First-principles data

Q: What does r²SCAN+rVV10 give for the band of the O-H stretch of hydrogen-bonded OH bonded to Si (the highest in wavenumber of 3 such; one mode per cell) at the reacting site after the step O-H* + SiMe3(OMe) → O-SiMe2(OMe)* + CH4 on amorphous SiO2 surface carrying 4.1 × 10¹⁴ OH/cm² (slab model with a cell area of 1.5 nm²) (remark: one small patch, and a learned potential made the glass; the product may have lower forms)?
A: The average length of the bonds undergoing the stretching vibration is 0.979 Å, the bond-parallel Cartesian force constant k∥ between the two bonded atoms is 41.1 eV/Å² and the H-bond length d(H···O) is 1.82 Å.